First-principles data

We ran HSE06 on Ag2SbAlTe4 (I-4) and found that its formation energy is -0.23 eV per atom.
We ran r2SCAN on orthorhombic Ti₃GaB₄ (No. 47) and found that its formation energy is -0.91 eV per atom.
We ran vdW-DF2 on tetragonal LaIrGa₅ (No. 123) and found that its formation energy is -0.45 eV per atom.
We ran HSE06 on rhombohedral Sc₂SbSe (No. 160) (remark: doubtful: it includes the strain energy of another functional's geometry) and found that its formation energy is -1.33 eV per atom.
When tetragonal PbVO₂H (No. 123) is calculated with r2SCAN (remark: not the ground state), the formation energy is -1.35 eV per atom.
We ran LDA on rhombohedral Cd₅HgSSe₅ (No. 146) (remark: doubtful: it includes the strain energy of another functional's geometry) and found that its formation energy is -0.49 eV per atom.
When tetragonal CsInTe₂ (No. 119) is calculated with HSE06, the formation energy is -0.82 eV per atom.
We ran PBEsol on trigonal LaAuZnAs₂ (No. 156) and found that its formation energy is -0.69 eV per atom.
We ran PBEsol on monoclinic CdZn₃TeSe₃ (No. 6) and found that its formation energy is -0.56 eV per atom.
When tetragonal BeCuAgGeS₄ (No. 82) is calculated with PET-MAD-S 1.6 (machine-learned potential), the formation energy is -0.56 eV per atom.
We ran r2SCAN+D4 on Al8P7As (F-43m) and found that its formation energy is -0.72 eV per atom.
We ran HSE06 on rhombohedral Ba₂AgO₂F (No. 166) and found that its formation energy is -2.35 eV per atom.
When orthorhombic HfZrTa₂N₄ (No. 25) is calculated with r2SCAN+rVV10, the formation energy is -1.64 eV per atom.
We ran PBEsol on monoclinic Ba₂Ag₅LaSe₅S (No. 8) and found that its formation energy is -1.04 eV per atom.
When LaRhP (I41md) is calculated with HSE06, the formation energy is -1.47 eV per atom.
When Pb2SnGeAs4 (I-4) is calculated with LDA (remark: doubtful: it includes the strain energy of another functional's geometry), the formation energy is 0.15 eV per atom.